1. BaSr2Lu4O9 (#155): hybrid DFT (HSE06) formation energy referenced to the R32 phases of Ba3Lu4O9 and Sr3Lu4O9 -5.388 meV per atom